Computed values

Crystal; Space group; Case; Theory; Result
ordered Hg0.5Zn0.5Se0.75Te0.25; C2; -; DFT (r2SCAN); "speed of sound (shear waves, polycrystal) 1.718 km s⁻¹; Debye temperature ΘD from the average sound velocity 190.6 K"
Ag3DyGa2; P6/mmm; in the DyCu3Ga2 lattice; DFT (PBEsol); largest atomic spin magnetic moment 4.612 μ_B